Simulation summary

According to HSE06, CsTiO6I (space group P312) has a formation enthalpy of -1.54 eV per atom. At the r2SCAN+rVV10 level, Cs2Cu2CrTe4 (space group C2/m) shows a formation enthalpy of -0.65 eV per atom. At the PBEsol level, CuAgHgSiSe2Te2 (space group Aem2) shows a formation enthalpy of -0.15 eV per atom. According to LDA+SOC, UReB4 (space group Cmmm) (remark: doubtful: it includes the strain energy of another functional's geometry) has a formation enthalpy of -0.55 eV per atom.